Simulation summary

Crystal & Symmetry & Theory & Remark & Formation energy [eV/atom] & experiment \\
\hline
AlBr$_6$Sc & R$\bar{3}$ & MS2 & doubtful: it includes the strain energy of another functional's geometry & -1.47 & - \\
rhombohedral I$_3$Sb & R$\bar{3}$ & PBE+D3(BJ) & - & -0.67 & formation enthalpy -100 kJ/mol, or -0.259 eV/atom (298 K) \\
BiNaSe$_2$ & Fd$\bar{3}$m & MACE-MPA-0 (machine-learned potential) & - & -0.75 & - \\
BrCl$_9$I$_2$Li$_{12}$ & C2/m & LDA & - & -2.02 & - \\
InMo$_3$Te$_3$ & P6$_3$/m & PBEsol & doubtful: it includes the strain energy of another functional's geometry & -0.22 & - \\
AgAl$_{12}$Au$_2$CuLa$_4$ & I4mm & vdW-DF-cx & - & -0.55 & - \\
ordered Ga$_{0.5}$Al$_{0.5}$As & Pmn2$_1$ & PBE & - & -0.41 & - \\
Ag2TlInI4 & I422 & r2SCAN & doubtful: it includes the strain energy of another functional's geometry & -0.57 & - \\